DFT results

r2SCAN+rVV10 gives ordered Hf0.5Ti0.5Sn (P4/mmm) a formation enthalpy of -0.26 eV/atom. PBEsol predicts that Hf3TaN4 (Pmm2) (+2.25% uniaxial strain along [100]) has a calculated energy band gap of 0.00 eV. PBEsol gives MoB3 (R-3m) an average volume per atom of 9.1 Å^3/atom. TASK predicts that HfSnS3Se (Cm) has a calculated direct band gap of 2.087 eV.